## HfZrO4 (space group Cmmm), at 4 GPa
DFT-PBEsol results
remark: without LO-TO splitting
highest optical phonon frequency at Γ: 805 cm-1

## magnesium silicon arsenide (MgSiAs2) (space group R-3m, #166), +2% (0001) biaxial strain
MACE-MPA-0 (machine-learned potential) results
remark: without LO-TO splitting
highest optical phonon frequency at Γ: 278 cm-1

## TiV (space group Cmmm, #65), in the unit cell of TiNb
DFT-PBE results
remark: without LO-TO splitting
highest optical phonon frequency at Γ: 175 cm-1

## N4TaW3 (space group Amm2, #38)
PET-OMAD-S (machine-learned potential) results
remark: without LO-TO splitting
highest optical phonon frequency at Γ: 552 cm-1